DFT results

[DD-PBE0] O interstitial in amorphous In-Zn-O (In:Zn = 5:1), at a site where it relaxes in charge state 0 to a peroxide ion, with O–In bonds of 2.16 and 2.24 Å on one O and 2.16 and 2.28 Å on the other (remark: a learned potential made the glass; not checked against measurements, and a related check on crystals missed; a single hole may be bound too weakly; one site in one model; includes a lasting rearrangement of the glass): correlation energy U including structural relaxation = -0.89 eV
[HISS] O interstitial in amorphous InGaZnO₄ (cooling rate 270 K/ps), at a site where it rests at charge 0 as a peroxide ion, with O bonded to In at 2.18 Å, In at 2.21 Å, and O bonded to In at 2.11 Å (remark: a learned potential made the glass; not checked against measurements, and a related check on crystals missed; a single hole may be bound too weakly; one site in one model): correlation energy U including structural relaxation = -1.52 eV
[HSE06] H interstitial near the interface of coherent Si₀.₇₅Ge₀.₂₅ on Si(001), 1.3 Å into Si, measured from interface 1, 2 Si bonds (q = +1), 1 Si bonds (q = -1) (remark: one site in one model; this method missed its lab check): effective electron correlation energy, U_eff, of the defect in charge state 0 = -0.29 eV
[HSE06] nitrogen vacancy near the SiO₂/GaN(1-100) interface, 0.6 Å from interface 2 on the GaN side, at a site with 3 Ga and 1 Si nearest neighbours (remark: one site in one model; the defect moves or rebonds away from this site; this method missed its lab check): effective electron correlation energy, U_eff, of the defect in charge state 0 = -0.16 eV
[HSE06] substitutional nitrogen impurity (N_O) in an amorphous oxide of In and Zn in the atomic ratio 2:1, on a fourfold-coordinated O site with In neighbors at 2.13, 2.17, 2.18 and 2.24 Å in the defect-free host (remark: a learned potential made the glass; not checked against measurements, and a related check on crystals missed; a single hole may be bound too weakly; one site in one model): correlation energy U including structural relaxation = -0.53 eV
[HSE06] amorphous indium gallium oxide (In:Ga = 2:1) with self-trapped holes forming a peroxide defect of charge +2, within a few Å of an O site at E_V, initially d(O–Ga) = 1.94 Å and d(O–In) = 2.14, 2.14 Å (remark: a learned potential made the glass; not checked against measurements, and a related check on crystals missed; a single hole may be bound too weakly; one site in one model): correlation energy U including structural relaxation = -0.83 eV
[HSE06 (relaxed in HSE06)] N on O's site in amorphous In-Ga-Zn oxide (In:Ga:Zn = 2:1:2), at an O site originally bonded to Zn at 2.01 Å, In at 2.08 Å, In at 2.19 Å, In at 2.24 Å (remark: a learned potential made the glass; not checked against measurements, and a related check on crystals missed; one site in one model): correlation energy U including structural relaxation = -0.82 eV
[HISS] N_O in amorphous In-Ga-Zn-O (In:Ga:Zn = 1:2:1), O site, original bond lengths 1.86 Å (Ga), 2.06 Å (In), 2.16 Å (In) (remark: a learned potential made the glass; not checked against measurements, and a related check on crystals missed; a single hole may be bound too weakly; one site in one model; may include the glass's own relaxation): correlation energy U including structural relaxation = 0.80 eV
[HISS] S vacancy near the interface of an amorphous Al₂O₃ layer on a MoS₂ monolayer, depth 1.5 Å in the MoS₂ monolayer from interface 2, 3 Mo neighbours (remark: one site in one model; a nearby site is lower; a lower state of another sort isn't counted; a broken-symmetry spin state; the same calculation in HSE06 missed its lab check): effective electron correlation energy, U_eff, of the defect in charge state 0 = 1.07 eV, effective electron correlation energy, U_eff, of the defect in charge state -1 = 0.84 eV
[HISS] near-interface oxygen vacancy at the Al₂O₃/In₀.₅Ga₀.₅As(001) interface with cation termination, 4.5 Å into the amorphous Al2O3 from interface 2, the lower cation-terminated (001) face of In0.5Ga0.5As against Al2O3, at a site bonded to 3 Al (remark: one site in one model; a lower structure may be missing; the same calculation in HSE06 missed its lab check): effective electron correlation energy, U_eff, of the defect in charge state +1 = 0.06 eV
[DD-PBE0] N_O in amorphous In-Ga-Zn-O (In:Ga:Zn = 2:3:1), site: O, original bonds: O–Ga 1.83 Å, O–Ga 1.87 Å, O–In 2.16 Å (remark: a learned potential made the glass; not checked against measurements, and a related check on crystals missed; a single hole may be bound too weakly; one site in one model): correlation energy U including structural relaxation = -0.13 eV
[HSE06] interstitial O in amorphous In-Ga-Zn oxide (In:Ga:Zn = 1:3:6), at a site where it rests at charge 0 as a peroxide ion, with O bonded to Zn at 1.97 Å, In at 2.19 Å, and O bonded to Ga at 1.86 Å, Zn at 2.13 Å, Zn at 2.23 Å (remark: a learned potential made the glass; not checked against measurements, and a related check on crystals missed; a single hole may be bound too weakly; one site in one model; a lower form of another sort isn't counted): correlation energy U including structural relaxation = -1.01 eV
[HSE06] an O vacancy near the interface of amorphous Al2O3 on amorphous InGa3Zn2O8, 2.8 Å into the amorphous InGa3Zn2O8 from interface 2, at a site bonded to 3 Ga + 1 Zn (remark: one site in one model; a lower structure may be missing; this method missed its lab check): effective electron correlation energy, U_eff, of the defect in charge state +1 = -1.67 eV
[DD-PBE0] substitutional nitrogen impurity (N_O) in an amorphous oxide of In and Ga in the atomic ratio 3:1, at an O site with original Ga–O bonds of 1.89 and 1.98 Å and In–O bonds of 2.15 and 2.45 Å (remark: a learned potential made the glass; not checked against measurements, and a related check on crystals missed; a single hole may be bound too weakly; one site in one model): correlation energy U including structural relaxation = -0.77 eV
[HISS] near-interface Si dangling bond with three Si neighbours in La:HfO₂/SiO₂/Si(001), 0.7 Å inside the Si from interface 1, where its top (001) surface meets SiO₂ (remark: one site in one model; the same calculation in HSE06 failed its lab check): effective electron correlation energy, U_eff, of the defect in charge state 0 = 1.09 eV
[r2SCAN] V_Ge near the fully strained Si₀.₅Ge₀.₅/Si(001) heterointerface, 3.5 Å from interface 1 on the Si₀.₅Ge₀.₅ side, at a site with 2 Ge and 2 Si nearest neighbours (remark: one site in one model; a nearby site is lower; a lower state of another sort isn't counted; the same calculation in HSE06 missed its lab check): effective electron correlation energy, U_eff, of the defect in charge state -1 = 0.10 eV
[r2SCAN] a Si dangling bond (backed by three C) near the interface of SiO2 on 4H-SiC(11-20), 0.8 Å into the 4H-SiC from interface 1 (remark: one site in one model; the same calculation in HSE06 failed its lab check): effective electron correlation energy, U_eff, of the defect in charge state 0 = 1.31 eV
[TASK] Ga vacancy near the pseudomorphic Al₀.₅Ga₀.₅N/GaN(0001) interface, 6.0-Å depth in Al₀.₅Ga₀.₅N relative to interface 2, where Al₀.₅Ga₀.₅N meets the (000-1) N-face of GaN, 4 bonds to N (remark: one site in one model; the defect moves or rebonds away from this site; includes a wider rearrangement of the stack; not converged with the cell's size; the same calculation in HSE06 missed its lab check): effective electron correlation energy, U_eff, of the defect in charge state +3 = 0.99 eV
[TASK] interstitial H near the interface of amorphous ZrO2 on amorphous Al2O3, 2.8 Å into the amorphous ZrO2 from interface 1, bonded to 1 O at charge +1, bonded to 2 Zr at charge -1 (remark: one site in one model; the H stays a proton, with its electrons on the stack's own atoms; its depth differs with its charge; the same calculation in HSE06 missed its lab check): effective electron correlation energy, U_eff, of the defect in charge state 0 = -1.48 eV
[DD-PBE0] O_i in a-In-Ga-Zn-O (In:Ga:Zn = 4:1:1), at a site where it rests at charge 0 as a peroxide ion, with O bonded to Zn at 2.08 Å, In at 2.16 Å, and O bonded to In at 2.18 Å, In at 2.31 Å, Zn at 2.36 Å (remark: a learned potential made the glass; not checked against measurements, and a related check on crystals missed; a single hole may be bound too weakly; one site in one model): correlation energy U including structural relaxation = -0.86 eV
[HSE06] interstitial molecular O₂ in amorphous In₂O₃, site: beside a void, species at charge 0: triplet O₂, metal bonds: In at 2.50 Å for one O, none for the other O (remark: a learned potential made the glass; not checked against measurements, and a related check on crystals missed; one site in one model; includes a lasting rearrangement of the glass): correlation energy U including structural relaxation = 0.92 eV
[HSE06] interstitial O in amorphous Ga-Zn oxide (Ga:Zn = 1:5), at a site where it rests at charge 0 as a peroxide ion, with O bonded to Zn at 1.99 Å, Zn at 2.02 Å, and O bonded to Zn at 2.05 Å, Zn at 2.12 Å (remark: a learned potential made the glass; not checked against measurements, and a related check on crystals missed; a single hole may be bound too weakly; one site in one model): correlation energy U including structural relaxation = -0.05 eV
[HSE06 (relaxed in HSE06)] molecular O₂ at an interstitial site in a-In-Zn-O (In:Zn atomic ratio 1:1), at a site beside a void where it rests at charge 0 as a triplet O2 molecule, with O bonded to In at 2.60 Å, and O bonded to Zn at 2.29 Å, Zn at 2.40 Å (remark: a learned potential made the glass; not checked against measurements, and a related check on crystals missed; one site in one model; includes a lasting rearrangement of the glass): correlation energy U including structural relaxation = 0.84 eV
[DD-PBE0] defect of charge +2 consisting of holes self-trapped as a peroxide in an amorphous oxide of indium, gallium and zinc in the atomic ratio 3:1:2, on atoms within a few angstroms of one oxygen site at the valence band top, originally bonded to zinc atoms at 1.86, 1.92 and 1.96 Å (remark: a learned potential made the glass; not checked against measurements, and a related check on crystals missed; a single hole may be bound too weakly; one site in one model): correlation energy U including structural relaxation = -0.38 eV